With DFT (r2SCAN), we obtain for N on C's site with added H near the interface of nitrided SiO2 on the polar faces of 4H-SiC (3.8 Å into the 4H-SiC from interface 1, the Si face, (0001), of 4H-SiC against nitrided SiO2) (remark: one site in one model; not checked against measurements) a binding energy (positive if bound) relative to a free H atom (charge 0 before and after) of 2.30 eV, a binding energy (positive if bound) relative to a free H atom (Fermi level at mid-gap of 4H-SiC) of 0.69 eV and a binding energy (positive if bound) relative to a free H atom (Fermi level at the CBM of 4H-SiC) of 1.99 eV.